DFT results

At the PBEsol level, BaHgBiH (space group P4/nmm, tetragonal) shows an average DOS within approximately ±0.2 eV of the Fermi level of 0.187 states/eV per atom, an arithmetic mean of the Voigt and Reuss shear moduli of 20.10 GPa, a Young's modulus (Voigt–Reuss–Hill average) of 51.32 GPa, a stiffness matrix element C11 of 71.96 GPa, a stiffness matrix element C12 of 23.92 GPa and a stiffness matrix element C13 of 26.77 GPa. At the HSE06 level, SnSTe (space group P-6m2) (on the lattice of TiSTe) shows an average DOS within approximately ±0.2 eV of the Fermi level of 0.347 states/eV per atom. At the HISS level, HfPdIn (space group Cmcm, orthorhombic) shows an average DOS within approximately ±0.2 eV of the Fermi level of 0.431 states/eV per atom. At the TM level, orthorhombic PdSi (ε_biax = -2% in the (001) plane) shows an average DOS within approximately ±0.2 eV of the Fermi level of 0.301 states/eV per atom, an energy relative to the unstrained structure of 7.920 meV atom⁻¹ and an average in-plane stress (tensile positive) of -4.512 GPa. At the OFR2 level, La3RuZn2 (space group P4/mmm, tetragonal) (-2.4% (001) biaxial strain, out-of-plane dimension fixed) shows an average DOS within approximately ±0.2 eV of the Fermi level of 0.999 states/eV per atom, an energy relative to the unstrained structure of 14.22 meV atom⁻¹ and an average in-plane stress (tensile positive) of -3.554 GPa. According to r2SCAN, Laves phase CsBi2 (space group Fd-3m, cubic) (remark: doubtful) has an average DOS within approximately ±0.2 eV of the Fermi level of 0.714 states/eV per atom. According to r2SCAN+rVV10, WOBr2I2 (space group C2/m, monoclinic) has an average DOS within approximately ±0.2 eV of the Fermi level of 0.090 states/eV per atom. According to r2SCAN, CoPt2Sn (space group P4/mmm) (remark: not the ground state) has an average DOS within approximately ±0.2 eV of the Fermi level of 0.395 states/eV per atom, a mean Fermi speed of 4.815 10⁵ m/s, a spin polarisation near the Fermi level of -22.11 % and a largest single-site spin moment (m_max) of 1.932 Bohr magnetons. At the PBEsol level, YRuCu (space group Imma, orthorhombic) (ε_biax = -2% in the (001) plane) shows an average DOS within approximately ±0.2 eV of the Fermi level of 0.567 states/eV per atom, an energy relative to the unstrained structure of 8.765 meV atom⁻¹ and an average in-plane stress (tensile positive) of -4.450 GPa. According to PBEsol, ordered Ba0.75Sr0.25 (space group P4/mmm, tetragonal) (remark: doubtful: the average over energy may be far from the value at the Fermi level itself, and can even change the other way) has an average DOS within approximately ±0.2 eV of the Fermi level of 1.240 states/eV per atom. According to HSE12, Nb2Pt (space group I4/mcm, tetragonal) has an average DOS within approximately ±0.2 eV of the Fermi level of 0.557 states/eV per atom, an arithmetic mean of the Voigt and Reuss shear moduli of 110.7 GPa, a Young's modulus (Voigt–Reuss–Hill average) of 287.6 GPa, a stiffness matrix element C11 of 381.7 GPa, a stiffness matrix element C12 of 190.3 GPa and a stiffness matrix element C13 of 131.0 GPa. At the PBEsol level, Y3ZrO (space group Pm-3m, cubic) shows an average DOS within approximately ±0.2 eV of the Fermi level of 1.132 states/eV per atom, an arithmetic mean of the Voigt and Reuss shear moduli of 38.78 GPa, a Young's modulus (Voigt–Reuss–Hill average) of 100.3 GPa, a stiffness matrix element C11 of 109.2 GPa, a stiffness matrix element C12 of 66.92 GPa and a stiffness matrix element C44 of 58.19 GPa.